First-principles data

Within GGA-PBEsol, the neutral Heᵢ defect in Na₂NBr in P-6m2, #187 (32-atom cell, from the pure elements) is found to have a defect formation enthalpy ΔHf of 0.31 eV.

Within GGA-PBE, the Zr_Nb defect in high-temperature tetragonal niobium oxide phosphate (1 in 4) is found to have a theoretical widest band gap in the vicinity of the Fermi level of 3.018 eV and a theoretical electronic gap between occupied and empty levels of 0.000 eV.

HfSnS2Te2 in P3m1 (under -0.5% of biaxial strain in the (0001) plane) was studied in PBE+D3(BJ), where its near-Fermi-level density of states (DOS, window half-width ≈ 0.4 eV) equals 0.307 states/eV per atom.

Within DFT-LDA, Mg₂CaS₃O₁₂ in P6₃/m, #176 (remark: doubtful: it includes the strain energy of another functional's geometry) is found to have a ΔEf of -2.43 eV per atom.

Within DFT-LDA, a (100)-oriented PtZrGe₂ surface in Pmn2₁, #31 (8.1 Å film) is found to have a near-Fermi-level density of states (DOS, window half-width ≈ 0.2 eV) of 0.499 states/eV per atom.

Within DFT-LDA, a (001)-oriented cobalt aluminide surface in C2/m, #12 (15.5 Å film) is found to have a magnetization M of 0.12 μ_B/atom.

a (001)-oriented B1 rubidium chloride surface (13.1 Å film) was studied in HSE06 hybrid DFT, where its VBM depth below vacuum equals 6.94 eV.

Within BLYP, CoRuTaTi in P4mm, #99 is found to have a near-Fermi-level density of states (DOS, window half-width ≈ 0.4 eV) of 0.916 states/eV per atom, a DOS spin polarization near EF of 2.39 % and a highest spin moment of any atom of 1.045 Bohr magnetons.

The neutral v_Se defect in SnSSe in P6₃mc, #186 (under +1.6% of biaxial strain in the (0001) plane (on the ordered crystal's own axes), 24-atom cell, from the pure elements) was studied in PBE+D3, where its defect formation enthalpy ΔHf equals 1.25 eV.

Within HSE06@PBE, the Mg_Zn defect (site 1 of 5) in ordered Cd₀.₃₇₅Zn₀.₆₂₅S in P3m1, #156 (1 in 15) is found to have a theoretical widest band gap in the vicinity of the Fermi level of 2.394 eV and a theoretical electronic gap between occupied and empty levels of 2.394 eV.

As measured, ZrN (Fm-3m) has a work function of 3.9 eV. a (110)-oriented rocksalt zirconium mononitride surface (4.9 Å film) was studied in GGA-PBE, where its electron work function equals 3.16 eV.

The Si_Ga defect (4-fold site) in AlGaNAs in P3m1, #156 (1 in 8) was studied in GGA-PBEsol, where its unit-cell parameter a equals 3.564 Å, its c lattice constant equals 11.77 Å, its avg. dopant–NN distance (4 neighbors) equals 2.295 Å and its relative change in volume per atom equals -0.226 %.

The neutral v_Sb defect in a sheet of CdSbSe₃ (30-atom cell) was studied in GGA-PBEsol, where its theoretical widest band gap in the vicinity of the Fermi level equals 0.547 eV and its theoretical electronic gap between occupied and empty levels equals 0.000 eV.

Within GGA-PBEsol, MnTiBa₂O₆ in Fm-3m, #225 (remark: not the ground state) is found to have a highest spin moment of any atom of 2.586 Bohr magnetons.

Within PET-MAD-S 1.6 (machine-learned potential), ordered InSb₀.₅As₀.₅ in I-42d, #122 is found to have a V/N of 25.0 Å³/atom.

BiLa₂O₂ in I4/mmm, #139 was studied in GGA-PBEsol, where its near-Fermi-level density of states (DOS, window half-width ≈ 0.4 eV) equals 0.163 states/eV per atom.

The (001) surface of rock-salt MgS in Fm-3m (13.1 Å film) was studied in GGA-PBE, where its γ_surf equals 0.40 J/m².

Within GGA-PBEsol, a (111)-oriented L12 Pd₃Fe surface (4.4 Å film) is found to have a magnetization M of 1.04 μ_B/atom.

A sheet of Sn2Pt2Se7S was studied in GGA-PBEsol, where its ΔEf equals -0.37 eV per atom.

Within r2SCAN meta-GGA, a (100)-oriented RhLaGe₃ surface in I4mm, #107 (4.4 Å film) is found to have an electron work function of 4.24 eV.

The neutral v_Al defect (site 2 of 2) in Al₄ZnMnTe₈ in P1, #1 (28-atom cell, from the pure elements) was studied in DFT-LDA (remark: doubtful: it includes the strain energy of another functional's geometry), where its defect formation enthalpy ΔHf equals 2.56 eV.

Within PBE+D3(BJ), As substituting for S (site 1 of 2) in WSeS in C2/m (1 in 8) is found to have a ΔE_sub of 2.16 eV.

ordered RbK₀.₅Na₀.₅S₃ in Cm, #8 was studied in revTPSS (remark: doubtful), where its reciprocal of the direction-averaged inverse hole effective mass equals 2.885 m₀.

As measured, ThGeO4 (I41/amd) has a = 7.238, c = 6.52 Å (zircon) and a density of 7.08 g/cm³ (zircon (β), directly measured density). Within r2SCAN meta-GGA, zircon-type thorium germanate is found to have a unit-cell parameter a of 7.259 Å, a c lattice constant of 6.555 Å, a mass density of 7.090 g/cm³, a mean NN distance of 1.857 Å and a mean separation ⟨d⟩ between germanium and its 4 closest neighbors of 1.757 Å.